RPBE run on Te diffusion along the Σ5(310)[001] STGB in fcc Ag (remark: the same calculation in r2SCAN missed its lab check) finished: migration barrier of the Te_Ag–V_Ag complex in the [001] direction = 0.56 eV, migration barrier of the Te_Ag–V_Ag complex in the [1-30] direction = 0.63 eV, Te interstitial(cy) migration barrier along [001] = 0.44 eV, Te interstitial(cy) migration barrier along [1-30] = 0.56 eV